{"compound": "rhombohedral CaPdSb2O6", "space_group": "R3, no. 146", "system": "in the CaPdBi2O6 lattice", "method": "r2SCAN", "static dielectric constant κ": 13.9}
{"compound": "RbLiZnO2", "space_group": "I-4m2", "method": "r²SCAN+D3(BJ)-ATM", "static dielectric constant κ": 11.2}